Simulation summary

formula, space group, system, functional, result
AlGe2LaPt, #107, -, OFR2, density of states within about 0.2 eV of the Fermi level 0.379 states/eV per atom
ZrRuNiGa, F-43m, -, GGA-PBEsol, "density of states within about 0.2 eV of the Fermi level 0.709 states/eV per atom; mean Fermi velocity 3.531 10⁵ m/s; Drude plasma energy (mean over directions) 4.323 eV; resistivity times mean free path, ρλ (mean over directions) 10.20 10⁻¹⁶ Ω m²"
barium lanthanum iridium germanide BaLaIr2Ge6, #38, lattice parameters set to BaSrIr2Ge6 values, r2SCAN+SOC, density of states within about 0.2 eV of the Fermi level 0.309 states/eV per atom
intermetallic AuInAg2, #123, -, N12, density of states within about 0.2 eV of the Fermi level 0.264 states/eV per atom; shear modulus (Hill average) 16.99 GPa; Young's modulus (Hill average) 48.00 GPa; elastic constant C11 105.4 GPa; elastic constant C12 77.95 GPa; elastic constant C13 91.35 GPa
tin carbide Sn4C5, #87, -, SCAN, density of states within about 0.2 eV of the Fermi level 0.615 states/eV per atom
intermetallic Ti2RuCu, #123, -, r2SCAN+D3(BJ), density of states within about 0.2 eV of the Fermi level 0.899 states/eV per atom; mean Fermi velocity 3.073 10⁵ m/s
scandium carbide Sc3C, #193, lattice parameters set to Sc3O values, GGA-PBEsol, density of states within about 0.2 eV of the Fermi level 1.339 states/eV per atom
Hf2Ti2C, P-3m1, -, MGGAC, density of states within about 0.2 eV of the Fermi level 0.574 states/eV per atom
hafnium tantalum tungsten carbide HfTa2WC4, #25, -, optB88-vdW, density of states within about 0.2 eV of the Fermi level 0.306 states/eV per atom
CHf3N3Zr, #123, -, GGA-PBEsol, density of states within about 0.2 eV of the Fermi level 0.283 states/eV per atom; shear modulus (Hill average) 178.4 GPa; Young's modulus (Hill average) 438.8 GPa; elastic constant C11 495.5 GPa; elastic constant C12 206.1 GPa; elastic constant C13 108.0 GPa
TiAlO3, R-3, -0.5% biaxial strain in the (0001) plane, GGA-PBEsol, "density of states within about 0.2 eV of the Fermi level 0.383 states/eV per atom; spin polarisation near the Fermi level 96.62 %; largest spin moment on one atom 0.694 μB; energy relative to the unstrained cell 0.619 meV/atom; mean in-plane stress, positive in tension -2.178 GPa"
lanthanum manganese cobalt silicide La2MnCoSi6, #38, "biaxial ε_∥ = -1.5%, (001) plane", DFT-LDA, density of states within about 0.2 eV of the Fermi level 0.433 states/eV per atom
CuAuSn, I4/mmm, -, r2SCAN meta-GGA, density of states within about 0.2 eV of the Fermi level 0.283 states/eV per atom
NbPt2, Immm, +2% uniaxial strain along [010], GGA-PBEsol, "density of states within about 0.2 eV of the Fermi level 0.527 states/eV per atom; mean Fermi velocity 6.399 10⁵ m/s; energy relative to the unstrained cell 4.536 meV/atom; uniaxial stress, positive in tension 4.751 GPa"
HfPt3, Pm-3m, on the lattice of TiPt3, DFT-LDA, density of states within about 0.2 eV of the Fermi level 0.083 states/eV per atom
intermetallic La2RuCuZn4, #38, -, vdW-DF2, density of states within about 0.2 eV of the Fermi level 0.610 states/eV per atom
WPtCuZn, F-43m, -, HSE06 hybrid DFT, density of states within about 0.2 eV of the Fermi level 0.586 states/eV per atom; mean Fermi velocity 3.816 10⁵ m/s
zirconium oxide Zr2O, #136, -, DFT-LDA, density of states within about 0.2 eV of the Fermi level 0.538 states/eV per atom
tin lead silicide SnPbSi, #164, -, r2SCAN+SOC, density of states within about 0.2 eV of the Fermi level 0.182 states/eV per atom
intermetallic HfNb5, #65, -, r2SCAN meta-GGA, density of states within about 0.2 eV of the Fermi level 1.489 states/eV per atom; shear modulus (Hill average) 29.72 GPa; Young's modulus (Hill average) 83.88 GPa; Poisson's ratio (Hill average) 0.411; longitudinal speed of sound in a polycrystal 4.542 km/s; transverse speed of sound in a polycrystal 1.764 km/s
intermetallic InYSn2, #123, -, DFT-LDA, density of states within about 0.2 eV of the Fermi level 0.415 states/eV per atom
C4Si4SnTa, #156, -, r2SCAN meta-GGA, density of states within about 0.2 eV of the Fermi level 0.356 states/eV per atom
MoS3TeTi, #156, P = 4 GPa, SCAN+rVV10, density of states within about 0.2 eV of the Fermi level 0.359 states/eV per atom; spin polarisation near the Fermi level 53.75 %; largest spin moment on one atom 0.544 μB
CN2SiTi4, #25, -, HISS, density of states within about 0.2 eV of the Fermi level 0.248 states/eV per atom